Calculations on CdAs2O6 (P-31m) (-0.75% biaxial strain in the (0001) plane) with HSE06@PBE yield a theoretical VBM–CBM gap of 4.08 eV.
With DFT (PBE), we obtain for ordered W₀.₇₅Mo₀.₂₅S₂ (P6̄m2, No. 187) a directional harmonic mean hole mass ⟨1/mh*⟩⁻¹ of 0.661 m_0.
Calculations on TaSbO₅ (Pm, No. 6) (biaxially strained by -1.6% in the (100) plane) with DFT-LDA yield a largest Sb–ligand distance in the first coordination shell of 2.066 Å and a lattice strain perpendicular to the (100) planes of 1.333 %.
Calculations on ordered Ge₀.₄Si₀.₆ (C2/m, No. 12) (biaxially strained by +2% in the (001) plane) with GFN1-xTB (tight binding) yield a theoretical direct band gap of 0.549 eV.
Calculations on cubic perovskite calcium titanium oxide with DFT (PBE) yield a Hill shear modulus of 103.8 GPa, a polycrystalline Young's modulus (Hill) of 260.1 GPa, a C11 of 332.1 GPa, a C12 of 96.98 GPa and a C44 of 95.51 GPa. Experiment gives CaTiO3 (perovskite, Pnma) a shear modulus of 104 GPa (isotropic aggregate value).
With TPSS, we obtain for TlSrWNbO₆ (F4̄3m, No. 216) (in the KSrWNbO₆ lattice) a D(E) averaged from about 0.2 eV below to about 0.2 eV above EF of 0.240 states/eV per atom.
Calculations on Cu4SiCO6 (C2) (at 8 GPa) with rSCAN yield a theoretical direct band gap of 1.700 eV.
Calculations on SrTi2SnO6 (P4/mmm) with DFT (PBEsol) yield a ΔEf of -2.80 eV per atom.
Calculations on CuFeV₄O₁₂ (P1̄, No. 2) (+0.5% uniaxial strain parallel to [100]) with DFT-LDA yield a maximum local spin moment of 3.391 μB, an E_strain of 0.003 meV per atom and a uniaxial tensile stress (negative in compression) of 0.158 GPa.
With PBE+D3, we obtain for In₂GaAl₃N₆ (Cm, No. 8) (biaxially strained by -1.5% in the (001) plane) a theoretical VBM–CBM gap of 1.56 eV.
With DFT-LDA, we obtain for In2AlP3 (P-3m1) a D(E) averaged from about 0.2 eV below to about 0.2 eV above EF of 0.492 states/eV per atom.
With DFT (PBEsol), we obtain for a nanosheet of ordered InSe₀.₅S₀.₅ (+2.4% equibiaxial in-plane strain) (remark: without LO-TO splitting) a highest-frequency Γ mode without LO–TO splitting of 259 cm^-1.